First-principles data

InGa3Al2Te6 in Cm was studied in PBEsol+D3(BJ) (remark: doubtful: it includes the strain energy of another functional's geometry), where its mixing energy relative to Ga₂AlTe₃ and In₂AlTe₃ in the C2/m structure equals -0.409 meV/atom.